Ca2Al3Ga5 (P2) | HSE12+SOC | density of electronic states g(E) within roughly 0.2 eV on either side of the Fermi level: 0.119 states/eV per atom
TbAuCu4 (F-43m) | PBEsol (remark: doubtful) | density of electronic states g(E) within roughly 0.2 eV on either side of the Fermi level: 1.607 states/eV per atom
hexagonal AlLaNi (P-6m2) | MS-PBEl | density of electronic states g(E) within roughly 0.2 eV on either side of the Fermi level: 0.922 states/eV per atom | average Fermi velocity: 3.682 10⁵ m/s
cubic BaFeO3 (Pm-3m), +1.2% uniaxial strain along [001] | PBEsol | density of electronic states g(E) within roughly 0.2 eV on either side of the Fermi level: 0.224 states/eV per atom | near-EF spin polarization: -17.38 % | maximum spin magnetic moment on a single atom: 2.719 μB | strain energy: 1.037 meV atom⁻¹ | uniaxial tensile stress (negative in compression): 2.276 GPa
ZrNiAuSi2 (I-4m2), on the lattice of ZrNiCuSi2 | PBEsol | density of electronic states g(E) within roughly 0.2 eV on either side of the Fermi level: 0.333 states/eV per atom | Voigt–Reuss–Hill shear modulus: 87.50 GPa | Young's modulus E in the Hill approximation: 236.0 GPa | single-crystal elastic constant C11: 322.3 GPa | single-crystal elastic constant C12: 199.1 GPa | single-crystal elastic constant C13: 228.9 GPa
tetragonal Ba₂NRuZn (P4/mmm) | HSE06 | density of electronic states g(E) within roughly 0.2 eV on either side of the Fermi level: 0.483 states/eV per atom | Voigt–Reuss–Hill shear modulus: 30.90 GPa | Young's modulus E in the Hill approximation: 78.87 GPa | single-crystal elastic constant C11: 96.26 GPa | single-crystal elastic constant C12: 12.64 GPa | single-crystal elastic constant C13: 23.78 GPa
tetragonal CuPd₂Ta (P4/mmm) | r²SCAN | density of electronic states g(E) within roughly 0.2 eV on either side of the Fermi level: 0.548 states/eV per atom | average Fermi velocity: 4.837 10⁵ m/s
hexagonal Bi₂FeTa₆ (P-62m), with the lattice vectors of Zr₆FeBi₂ | r2SCAN-L | density of electronic states g(E) within roughly 0.2 eV on either side of the Fermi level: 1.256 states/eV per atom
tetragonal Cd₂Hg₂S₂SeTe (P4/mmm) | PBEsol | density of electronic states g(E) within roughly 0.2 eV on either side of the Fermi level: 0.350 states/eV per atom
tetragonal CrHfN (P4/nmm) | rMS-RPBEl | density of electronic states g(E) within roughly 0.2 eV on either side of the Fermi level: 0.508 states/eV per atom
tetragonal AlFe₇N₂ (P4/mmm), with the lattice vectors of Fe₇InN₂ | PBEsol | density of electronic states g(E) within roughly 0.2 eV on either side of the Fermi level: 1.169 states/eV per atom | near-EF spin polarization: -41.63 % | maximum spin magnetic moment on a single atom: 2.961 μB | spin-orbit-induced magnetic anisotropy energy (positive for an easy axis): -0.010 meV atom⁻¹ | MAE density (easy axis if positive): -0.151 MJ/m³ | local orbital moment on the most magnetic species: 0.051 μB
tetragonal AgTa (P4/nmm), with the lattice vectors of TaPd | BLYP | density of electronic states g(E) within roughly 0.2 eV on either side of the Fermi level: 0.796 states/eV per atom | average Fermi velocity: 4.244 10⁵ m/s
cubic BaO₃Ru | vdW-DF-C09 | density of electronic states g(E) within roughly 0.2 eV on either side of the Fermi level: 0.644 states/eV per atom | near-EF spin polarization: 4.99 % | maximum spin magnetic moment on a single atom: 0.936 μB
CaIrIn2 (Cmcm) | OFR2 | density of electronic states g(E) within roughly 0.2 eV on either side of the Fermi level: 0.461 states/eV per atom
Hf2GaN (R-3m), -1.5% uniaxial strain along [11-20], other dimensions held | optB88-vdW | density of electronic states g(E) within roughly 0.2 eV on either side of the Fermi level: 0.339 states/eV per atom | average Fermi velocity: 5.197 10⁵ m/s
tetragonal CuN₂Ni₇ (P4/mmm), with the lattice vectors of Mn₇CuN₂ | r²SCAN | density of electronic states g(E) within roughly 0.2 eV on either side of the Fermi level: 1.043 states/eV per atom | near-EF spin polarization: -72.63 % | maximum spin magnetic moment on a single atom: 1.169 μB
monoclinic PtTa₂Te₆ (C2/m) | r2SCAN+D3(BJ) | density of electronic states g(E) within roughly 0.2 eV on either side of the Fermi level: 0.481 states/eV per atom
tetragonal AgAu₃In₃Sb₂ (I-4m2), -1% (110) biaxial strain | r2SCAN+SOC | density of electronic states g(E) within roughly 0.2 eV on either side of the Fermi level: 0.282 states/eV per atom
NiAs-type PtSb (P6₃/mmc) | PBEsol | density of electronic states g(E) within roughly 0.2 eV on either side of the Fermi level: 0.455 states/eV per atom | average Fermi velocity: 7.650 10⁵ m/s | Voigt–Reuss–Hill shear modulus: 35.04 GPa | Young's modulus E in the Hill approximation: 97.11 GPa | single-crystal elastic constant C11: 182.7 GPa | single-crystal elastic constant C12: 125.3 GPa
rhombohedral MoS₂Se₂Ta (R3m) | r2SCAN+D3(BJ) | density of electronic states g(E) within roughly 0.2 eV on either side of the Fermi level: 0.413 states/eV per atom
tetragonal Co₅Ta₄ (I4/mmm) | optB86b-vdW | density of electronic states g(E) within roughly 0.2 eV on either side of the Fermi level: 1.034 states/eV per atom
trigonal Hg₂Te₃Zn (P-3m1) | HSE06 (remark: doubtful) | density of electronic states g(E) within roughly 0.2 eV on either side of the Fermi level: 0.458 states/eV per atom
tetragonal AlCo₃Nb₂ (P4/mmm) | r²SCAN | density of electronic states g(E) within roughly 0.2 eV on either side of the Fermi level: 0.814 states/eV per atom
trigonal C₂NZr₆ (P-31m) | PBEsol | density of electronic states g(E) within roughly 0.2 eV on either side of the Fermi level: 0.937 states/eV per atom